DFT results

C12H18Cd2Cl4N6Te2 (P-1) | MS2 (remark: doubtful: it includes the strain energy of another functional's geometry) | enthalpy of formation: -0.19 eV per atom